Calculated properties

Calculations on WCu5 (space group R32) (on the lattice of WPt5) with TASK (remark: doubtful: the cells may be in different spin or electronic states, so their differences needn't come from the stated change) yield a density of electronic states g(E) within roughly 0.2 eV on either side of the Fermi level of 0.559 states/eV per atom. Calculations on orthorhombic Nb2TiMo3 (space group Cmm2) with HSE06 hybrid DFT yield a density of electronic states g(E) within roughly 0.2 eV on either side of the Fermi level of 0.795 states/eV per atom. With DFT (PBEsol), we obtain for Pt3Al (space group Fm-3m) a density of electronic states g(E) within roughly 0.2 eV on either side of the Fermi level of 0.576 states/eV per atom and an average electron speed at the Fermi level of 4.246 10⁵ m/s. With r2SCAN meta-GGA, we obtain for TaRuCo (space group P63/mmc) (-1.5% uniaxial strain along [0001]) a density of electronic states g(E) within roughly 0.2 eV on either side of the Fermi level of 0.593 states/eV per atom, an energy relative to the unstrained structure of 3.945 meV atom⁻¹ and a uniaxial stress σ (positive in tension) of -6.250 GPa. With DFT-LDA, we obtain for SrPb4 (space group I4/mmm) a density of electronic states g(E) within roughly 0.2 eV on either side of the Fermi level of 0.408 states/eV per atom. With HSE06 hybrid DFT, we obtain for hexagonal NbPtSi (space group P63mc) (on the lattice of HfPtSi) a density of electronic states g(E) within roughly 0.2 eV on either side of the Fermi level of 0.793 states/eV per atom. With DFT (PBEsol), we obtain for orthorhombic MgScPt (space group Cmcm) a density of electronic states g(E) within roughly 0.2 eV on either side of the Fermi level of 0.641 states/eV per atom, a G_Hill of 42.37 GPa, a Hill-averaged Young's modulus of 112.2 GPa, a Poisson's ratio (Hill) of 0.324, a v_L (polycrystal) of 4.504 km s⁻¹ and a S-wave velocity of the polycrystalline material of 2.300 km s⁻¹. Calculations on RuN2 (space group Pnnm) (at 6 GPa) with optB88-vdW yield a density of electronic states g(E) within roughly 0.2 eV on either side of the Fermi level of 0.415 states/eV per atom. Calculations on hexagonal V2InN (space group P63/mmc) with rev-vdW-DF2 yield a density of electronic states g(E) within roughly 0.2 eV on either side of the Fermi level of 0.805 states/eV per atom. Calculations on tetragonal Hf2TaAl (space group P4/mmm) with rev-vdW-DF2 yield a density of electronic states g(E) within roughly 0.2 eV on either side of the Fermi level of 1.109 states/eV per atom and an average electron speed at the Fermi level of 2.819 10⁵ m/s. Calculations on orthorhombic CaZnSi (space group Imma) (on the lattice of CaAlSi) with r2SCAN meta-GGA yield a density of electronic states g(E) within roughly 0.2 eV on either side of the Fermi level of 0.327 states/eV per atom, a Drude plasma energy ħω_p averaged over directions of 5.331 eV and a bulk resistivity × MFP, directional mean of 14.94 10⁻¹⁶ Ω m². Calculations on orthorhombic Ba2Au2In (space group Immm) with HSEsol yield a density of electronic states g(E) within roughly 0.2 eV on either side of the Fermi level of 0.587 states/eV per atom. Calculations on orthorhombic HfNb2Mo3 (space group Cmmm) with DFT (PBEsol) yield a density of electronic states g(E) within roughly 0.2 eV on either side of the Fermi level of 0.980 states/eV per atom, a G_Hill of 56.56 GPa, a Hill-averaged Young's modulus of 155.7 GPa, a Poisson's ratio (Hill) of 0.376, a v_L (polycrystal) of 5.135 km s⁻¹ and a S-wave velocity of the polycrystalline material of 2.288 km s⁻¹. With r2SCAN+D3(BJ)+SOC, we obtain for Al3SbTe2 (space group Immm) a density of electronic states g(E) within roughly 0.2 eV on either side of the Fermi level of 0.274 states/eV per atom. With LDA+U, we obtain for cubic Ti3TaO (space group Pm-3m) a density of electronic states g(E) within roughly 0.2 eV on either side of the Fermi level of 0.474 states/eV per atom. Calculations on tetragonal Ag2CoSiO4 (space group I-42m) with r2SCAN meta-GGA yield a density of electronic states g(E) within roughly 0.2 eV on either side of the Fermi level of 0.091 states/eV per atom, a degree of spin polarisation around E_F of -87.81 % and a maximum local spin moment of 2.551 μB.